Rh2PdZn3 in P4/mmm, +1% biaxial strain in the (100) plane; PET-OMat-S (machine-learned potential); E(ε) − E(0): 1.642 meV atom⁻¹; mean in-plane stress (negative in compression): 1.920 GPa
MgZn3S4 in C2/m, on the lattice of MgCd3S4; HSE06 (remark: without LO-TO splitting); highest phonon wavenumber at q = 0 (without LO–TO splitting): 290 1/cm
NaIn2I3 in Immm; r²SCAN; relative permittivity εr (electronic contribution, averaged over directions): 5.466; polarization-averaged long-wavelength refractive index: 2.338
SrMgCu in P4/nmm; PET-OMAD-S (machine-learned potential); bulk modulus B0: 31 GPa